[DFT (PBEsol)] tetragonal CuZr2Sb3 (#115): density of states within about 0.4 eV of the Fermi level = 0.564 states/eV per atom